Rb₂TeAt₆(101) surface (space group I4/m) (13.5-Å-thick slab) was studied in HSEsol, where its IP equals 6.02 eV.